Simulation summary

Crystal  Space group  Case  Method  Remark  Surface energy [J/m2]  observed
YNbO4  P2/c  (001) surface, 5.3 Å film  GGA-PBE  -  0.74  -
silicon dioxide (SiO2)  I41/amd  (100) face, film 5.3 angstroms in thickness  r²SCAN  -  1.44  SiO2 (phase not stated): mean surface energy = 0.307 J/m² (silica)
chalcopyrite In0.5Ga0.5P  -  (110) face, film 4.0 angstroms in thickness  PET-OMat-S (machine-learned potential)  -  0.52  -
Ni2CoSi6  I4/mmm  (100) face, film 3.8 angstroms in thickness  PW91  doubtful: it includes the strain energy of another functional's geometry  1.47  -
Cu2SrO3  Cmmm  (100) face, film 7.8 angstroms in thickness  WC  doubtful: it includes the strain energy of another functional's geometry  1.01  -
IrAl  R-3m  (11-20) face, film 4.2 angstroms in thickness  r²SCAN  doubtful: it includes the strain energy of another functional's geometry  2.34  -
hcp metallic lead  P63/mmc  (10-10) face, film 14.9 angstroms in thickness  MEAM (force field)  -  0.37  Pb (Fm-3m): mean surface energy = 0.56 J/m² (generally measured just below melting point)
AlGa5N6  P31m  (10-10) face, film 4.8 angstroms in thickness  PET-OMat-S (machine-learned potential)  -  1.75  -
strontiofluorite (strontium fluoride)  -  (111) face, film 6.8 angstroms in thickness  rev-vdW-DF2  doubtful: it includes the strain energy of another functional's geometry  0.47  surface energy = 0.356 J/m² (single crystal, (111) face, cleavage)
C54 TiGe2  Fddd  (010) surface, 13.0 Å film  PBE+rVV10L  doubtful: it includes the strain energy of another functional's geometry  1.55  -
Zn2PdTi  P4/mmm  (110) face, film 6.4 angstroms in thickness  PET-OMat-S (machine-learned potential)  -  1.29  -
HfZrN2  Pmmn  (100) surface, 6.3 Å film  r²SCAN  doubtful: it includes the strain energy of another functional's geometry  2.62  -
FeSi-type GaPt  -  (110) face, film 6.9 angstroms in thickness  MACE-MPA-0 (machine-learned potential)  -  0.96  -
WSiC2  P63mc  (11-20) face, film 7.8 angstroms in thickness  GGA-PBEsol  doubtful: it includes the strain energy of another functional's geometry  2.23  -
Al2InSb3  I-4m2  (100) face, film 4.4 angstroms in thickness  PET-OMat-S (machine-learned potential)  -  0.40  -
Mo2CoS4  C2/m  (100) surface, 16.6 Å film  GGA-PBE  doubtful: it includes the strain energy of another functional's geometry  2.30  -
ZrSiC2  R3m  (11-20) surface, 6.6 Å film  r²SCAN  -  1.45  -
Ga2S2Se  Imm2  (100) face, film 5.6 angstroms in thickness  PBEsol+D3(BJ)  doubtful: it includes the strain energy of another functional's geometry  0.67  -
rhombohedral germanium monoselenide  -  (11-20) face, film 15.7 angstroms in thickness  SevenNet-0 (machine-learned potential)  -  0.22  -
In2MgSb  Cm  (010) face, film 10.3 angstroms in thickness  PBE+D3(BJ)  doubtful: it includes the strain energy of another functional's geometry  0.63  -
α-germanium monotelluride  R3m  (11-20) face, film 4.2 angstroms in thickness  GGA-PBE  doubtful: it includes the strain energy of another functional's geometry  0.20  -
wurtzite ZnS  P63mc  (11-20) surface, 7.6 Å film  PET-OMAD-S+D3(BJ) (machine-learned potential)  -  0.74  -
SiGeO4  Cmmm  (010) surface, 9.3 Å film  GGA-PBEsol  doubtful: it includes the strain energy of another functional's geometry  1.20  -
ordered CdS0.5Se0.5  Pmn21  (100) face, film 8.4 angstroms in thickness  LAK  doubtful: it includes the strain energy of another functional's geometry  0.44  -